{"compound": "TiRbF4", "space_group": "Cmcm", "system": "kelvin: 600", "method": "PBEsol+DMFT on the frontier bands at 600 K, paramagnetic", "Eg from paramagnetic frontier-band DMFT [eV]": 6.5, "long-lived local moment along one axis from paramagnetic DMFT on the frontier bands [Bohr magnetons]": 1, "instantaneous local moment √⟨m_z²⟩ from DMFT for the frontier bands [Bohr magnetons]": 1}
{"compound": "VMgO3", "space_group": "R-3", "system": "bands: r2scan, kelvin: 600", "method": "r²SCAN+DMFT on the frontier bands at 600 K, paramagnetic", "Eg from paramagnetic frontier-band DMFT [eV]": 2.2, "long-lived local moment along one axis from paramagnetic DMFT on the frontier bands [Bohr magnetons]": 1}
{"compound": "TiRb3Cl2F4", "space_group": "P4/mmm", "system": "kelvin: 600", "method": "PBEsol+DMFT on the frontier bands at 600 K, paramagnetic", "Eg from paramagnetic frontier-band DMFT [eV]": 6.4, "long-lived local moment along one axis from paramagnetic DMFT on the frontier bands [Bohr magnetons]": 1, "instantaneous local moment √⟨m_z²⟩ from DMFT for the frontier bands [Bohr magnetons]": 1}
{"compound": "TiCl3", "space_group": "P-1", "system": "kelvin: 600", "method": "PBEsol+DMFT on the frontier bands at 600 K, paramagnetic", "Eg from paramagnetic frontier-band DMFT [eV]": 3.0, "long-lived local moment along one axis from paramagnetic DMFT on the frontier bands [Bohr magnetons]": 1, "instantaneous local moment √⟨m_z²⟩ from DMFT for the frontier bands [Bohr magnetons]": 1}
{"compound": "cubic VSrO3", "system": "bands: r2scan, kelvin: 600", "method": "r²SCAN+DMFT on the frontier bands at 600 K, paramagnetic", "Eg from paramagnetic frontier-band DMFT [eV]": 0.0}
{"compound": "VCu2O4", "space_group": "I4_1/amd", "system": "bands: r2scan, kelvin: 600", "method": "r²SCAN+DMFT on the frontier bands at 600 K, paramagnetic", "Eg from paramagnetic frontier-band DMFT [eV]": 0.0}
{"compound": "CuCs3O3", "space_group": "Cmcm", "system": "bands: r2scan, kelvin: 600", "method": "r²SCAN+DMFT on the frontier bands at 600 K, paramagnetic", "Eg from paramagnetic frontier-band DMFT [eV]": 4.0, "long-lived local moment along one axis from paramagnetic DMFT on the frontier bands [Bohr magnetons]": 2}
{"compound": "Ti2O3", "space_group": "C2/c", "system": "u: 5.9, j: 0.59, bands: r2scan, kelvin: 600", "method": "r²SCAN+DMFT on the frontier bands at 600 K with U = 5.9 eV and J = 0.59 eV, paramagnetic", "Eg from paramagnetic frontier-band DMFT [eV]": 0.0, "long-lived local moment along one axis from paramagnetic DMFT on the frontier bands [Bohr magnetons]": 0.3, "instantaneous local moment √⟨m_z²⟩ from DMFT for the frontier bands [Bohr magnetons]": 1, "measured": "Ti2O3 (corundum, R-3c): band gap = 0.2 eV (approximate, semiconducting phase below 390 K)"}
{"compound": "VO2", "space_group": "Pmn21", "system": "bands: r2scan, kelvin: 600", "method": "r²SCAN+DMFT on the frontier bands at 600 K, paramagnetic", "Eg from paramagnetic frontier-band DMFT [eV]": 1.2, "long-lived local moment along one axis from paramagnetic DMFT on the frontier bands [Bohr magnetons]": 1, "instantaneous local moment √⟨m_z²⟩ from DMFT for the frontier bands [Bohr magnetons]": 1, "measured": "VO2 (phase not stated): band gap = 0.6 eV (insulating phase)"}
{"compound": "TcSr2O4", "space_group": "I4/mmm", "system": "bands: r2scan, kelvin: 600", "method": "r²SCAN+DMFT on the frontier bands at 600 K, paramagnetic", "Eg from paramagnetic frontier-band DMFT [eV]": 1.5, "long-lived local moment along one axis from paramagnetic DMFT on the frontier bands [Bohr magnetons]": 2.9, "instantaneous local moment √⟨m_z²⟩ from DMFT for the frontier bands [Bohr magnetons]": 2.92}
{"compound": "CoLi2O3", "space_group": "C2/m", "system": "kelvin: 600", "method": "PBEsol+DMFT on the frontier bands at 600 K, paramagnetic", "Eg from paramagnetic frontier-band DMFT [eV]": 0.8, "long-lived local moment along one axis from paramagnetic DMFT on the frontier bands [Bohr magnetons]": 1, "instantaneous local moment √⟨m_z²⟩ from DMFT for the frontier bands [Bohr magnetons]": 1.04}
{"compound": "VZr2NaF11", "space_group": "C2/m", "system": "kelvin: 600", "method": "PBEsol+DMFT on the frontier bands at 600 K, paramagnetic", "Eg from paramagnetic frontier-band DMFT [eV]": 6.2, "long-lived local moment along one axis from paramagnetic DMFT on the frontier bands [Bohr magnetons]": 3, "instantaneous local moment √⟨m_z²⟩ from DMFT for the frontier bands [Bohr magnetons]": 3}
{"compound": "VOF", "space_group": "Pmn2_1", "system": "kelvin: 600", "method": "PBEsol+DMFT on the frontier bands at 600 K, paramagnetic", "Eg from paramagnetic frontier-band DMFT [eV]": 1.9, "long-lived local moment along one axis from paramagnetic DMFT on the frontier bands [Bohr magnetons]": 2, "instantaneous local moment √⟨m_z²⟩ from DMFT for the frontier bands [Bohr magnetons]": 1.99}
{"compound": "TcCl4", "space_group": "P2/c", "system": "kelvin: 600", "method": "PBEsol+DMFT on the frontier bands at 600 K, paramagnetic", "Eg from paramagnetic frontier-band DMFT [eV]": 3.5, "long-lived local moment along one axis from paramagnetic DMFT on the frontier bands [Bohr magnetons]": 3, "instantaneous local moment √⟨m_z²⟩ from DMFT for the frontier bands [Bohr magnetons]": 2.99}
{"compound": "cubic VBaO3", "system": "kelvin: 600", "method": "PBEsol+DMFT on the frontier bands at 600 K, paramagnetic", "Eg from paramagnetic frontier-band DMFT [eV]": 0.0, "mass renormalization m*/m_DFT from DMFT on the frontier bands": 1.9, "electronic specific heat coefficient per formula unit (frontier-band DMFT) [mJ/(mol K²)]": 7.9, "long-lived local moment along one axis from paramagnetic DMFT on the frontier bands [Bohr magnetons]": 0.4, "instantaneous local moment √⟨m_z²⟩ from DMFT for the frontier bands [Bohr magnetons]": 1.02}
{"compound": "Tc2RbO3F3", "space_group": "Fdd2", "system": "bands: r2scan, kelvin: 600", "method": "r²SCAN+DMFT on the frontier bands at 600 K, paramagnetic", "Eg from paramagnetic frontier-band DMFT [eV]": 2.3, "long-lived local moment along one axis from paramagnetic DMFT on the frontier bands [Bohr magnetons]": 2.9}
{"compound": "TiAgF6", "space_group": "P-1", "system": "kelvin: 600", "method": "PBEsol+DMFT on the frontier bands at 600 K, paramagnetic", "Eg from paramagnetic frontier-band DMFT [eV]": 3.0, "long-lived local moment along one axis from paramagnetic DMFT on the frontier bands [Bohr magnetons]": 1, "instantaneous local moment √⟨m_z²⟩ from DMFT for the frontier bands [Bohr magnetons]": 1}
{"compound": "Ti2K3F9", "space_group": "C2", "system": "bands: r2scan, kelvin: 600", "method": "r²SCAN+DMFT on the frontier bands at 600 K, paramagnetic", "Eg from paramagnetic frontier-band DMFT [eV]": 6.7, "long-lived local moment along one axis from paramagnetic DMFT on the frontier bands [Bohr magnetons]": 1, "instantaneous local moment √⟨m_z²⟩ from DMFT for the frontier bands [Bohr magnetons]": 1}